Calculated properties

Within BEEF-vdW, Zr$_3$TaC$_2$N$_2$ [R$\bar{3}$m] is found to have a near-Fermi-level density of states (DOS, window half-width ≈ 0.2 eV) of 0.305 states/eV per atom.
Pt2NiCoAl6 [P3m1] was studied in r2SCAN, where its near-Fermi-level density of states (DOS, window half-width ≈ 0.2 eV) equals 0.337 states/eV per atom.
Sc$_2$PdZn [Fm$\bar{3}$m] was studied in PBEsol, where its near-Fermi-level density of states (DOS, window half-width ≈ 0.2 eV) equals 0.640 states/eV per atom and its ⟨v$_F$⟩ equals 4.541 10⁵ m/s.
Sc$_6$Sn$_2$As [P$\bar{6}$2m] was studied in r2SCAN+SOC, where its near-Fermi-level density of states (DOS, window half-width ≈ 0.2 eV) equals 1.126 states/eV per atom.